Within DFT (r2SCAN), an O atom (neighbours Zn at 1.95 Å (which has 4 O), In at 2.07 Å (5 O), In at 2.12 Å (6 O); 2.51 Å from the defect) at interstitial H (charge -1; as H on metal; nearest metals Zn at 1.7 Å, Zn at 1.8 Å, In at 2.2 Å, Zn at 2.5 Å and In at 3.2 Å) in am-InGaZnO4 (remark: not checked against measurements; a learned potential made the glass; usually not the lowest form at this charge; without the cell's charged background, about 0.2 eV higher per unit of positive charge; with the core hole its sign may differ) is found to have an O 1s binding energy shift in the initial-state approximation, relative to the O mean in the pristine film of -0.75 eV and an initial-state O 1s core-level shift (CLS) from the same atom's binding energy in the pristine structure of -0.40 eV.